r2SCAN predicts that the Nd3B2N4 (100) surface (Immm) has a surface energy σ of 1.45 J/m2.

HSE06 gives CdGa4As4Se (R3m) a computed direct band gap of 1.20 eV and a computed energy gap including spin-orbit interaction of 1.09 eV.

RPBE gives PrNi2Sb2 (P4/nmm) (remark: −1.97 eV on another face) an energy of chlorine adsorption with the revised Perdew–Burke–Ernzerhof (RPBE) functional of -1.52 eV.

r²SCAN+rVV10 predicts that the (01-12) surface of InSbSe (P-3m1) (remark: perhaps lowered by a distortion) has a surface energy σ of 0.44 J/m2.

r2SCAN gives GdAuGa2 (Cmcm) a net spin moment of 1.81 μB per atom.

r2SCAN gives β-Y2Si2O7 (C2/m) a r2SCAN high-frequency relative permittivity of 3.06.

r²SCAN+rVV10 gives In4SnTe7 (Pmn2_1) a volume of 37.7 Å^3/atom.

r2SCAN predicts that the Lu3C2Sb (0001) surface (P6_3/mmc) has a surface energy σ of 1.14 J/m2.

r2SCAN gives Zr3N2 (C2/m) a computed electronic band gap of 0.00 eV.

r²SCAN, against HSE06's band edges predicts that H_{i} in 3R β-CuSCN has a distance of the deepest charge transition level from the closer band edge of 1.10 eV, an energy of the defect's acceptor level (E_VBM = 0) of 1.10 eV and a H⁺ interstitial formation energy at the valence band edge of 1.26 eV.

r2SCAN gives the (001) surface of Ruddlesden-Popper Sr2TiO4 (I4/mmm) an electron affinity (semilocal DFT) of 1.65 eV and an E_vac − E_VBM (semilocal DFT) of 4.08 eV.

r²SCAN with the RPA's correction predicts that neutral V_{O} in Ca2BiO2(AsO4) (Cmc2_1) has a V_O formation energy (RPA-corrected) of 3.26 eV.

r2SCAN predicts that LaAu2Ga2 (P4/nmm) has a volume of 20.8 Å^3/atom.

r2SCAN predicts that the Y2CdGe2 (301) surface (P4/mbm) has a workfunction of 3.61 eV.

RPBE gives the (001) surface of Mo5GeB2 (I4/mcm) an energy of oxygen adsorption with the revised Perdew–Burke–Ernzerhof (RPBE) functional of -1.48 eV, an energy of carbon adsorption with the revised Perdew–Burke–Ernzerhof (RPBE) functional of 0.52 eV and a ΔE_C* − ΔE_O* (RPBE) of 2.00 eV.

r²SCAN+U predicts that CrMoF6 (R-3) has a largest site-resolved magnetic moment of 2.38 μB, a magnetization of 0.00 T and an E(lowest non-FM order) − E(FM) of -8 meV per magnetic atom.

r2SCAN predicts that Ni2Pt5Si (Pbam) has a net spin moment of 0.00 μB per atom.

G0W0 from r²SCAN (with r²SCAN's spin-orbit coupling added) gives ZnInAsSe (R3m) a computed lowest direct energy gap at the G0W0 level including spin–orbit interaction of 1.04 eV and a computed difference between the direct and fundamental band gaps (G0W0+SOC) of 0.00 eV.

r²SCAN+rVV10 predicts that Sc6O (R-3) has an enthalpy of formation of -0.92 eV per atom.

r²SCAN+U predicts that PbMn15O4F24 (Cm) has a net spin moment of 0.00 μB per atom.

r2SCAN gives G-phase Sc6Ni16Ge7 a shear modulus of 76 GPa and an E of 198 GPa.

an optimally tuned hybrid (PBE-based, with a spin-orbit correction) gives Lu4(Te4O10)(SO4)4 (P-1) a computed band gap indirectness (E_dir − Eg) from the optimally tuned hybrid of 0.00 eV.

HSE06 gives ordered MgSe0.5S0.5 (P-4m2) a computed direct band gap of 3.87 eV.

band alignment in G0W0 (on r²SCAN's bands) predicts that the CsBiCdTe3 (010) surface (Cmcm) has an ionization energy (G0W0) of 3.79 eV, an electron affinity from one-shot GW of 2.28 eV, a CBM energy above the H⁺/H₂ redox level at pH 7 (G₀W₀) of 1.75 eV, an O₂/H₂O redox energy at pH 7 relative to the G0W0 quasiparticle VBM of -1.46 eV and a G₀W₀ minimum band-edge margin for overall water splitting at neutral pH on the lowest-energy surface of -1.46 eV.

r²SCAN+U predicts that the Ba3Fe10SnO20 (100) surface (C2/m) (remark: with the H2O split) has an Ead of H2O on a metal(loid) cation of -1.99 eV and a ΔΔE_ads(CO − H2O) at a metal/metalloid ion site of 1.70 eV.

r²SCAN, against HSE06's band edges gives Mg_{i} in Al2SnO5 (Cmcm) a distance of the deepest charge transition level from the closer band edge of 0.74 eV.

r2SCAN gives SrOs2B2 (I4/mmm) a D_calc of 9.52 g/cm3, an energy relative to competing phases of 4 meV/atom, a cohesive energy of 6.35 eV per atom and a DOS at the Fermi level of 0.64 per eV per atom.

HSE06 gives half-Heusler ScAuSn a net spin moment of 0.00 μB per atom.

r2SCAN gives BeGa2GeN4 (I-42m) a bulk elastic modulus of 200 GPa.

r²SCAN+rVV10 predicts that Ag2CdSnTe4 (I-42m) has a minimum site-exchange energy of two unlike atoms of 0.12 eV.

r²SCAN+rVV10 predicts that SrLa2Se4 (I-42d) has a bulk elastic modulus of 62 GPa.

r²SCAN+U+rVV10 gives Ba4CaCu2O6(CO3) (Amm2) a computed electronic band gap of 0.97 eV.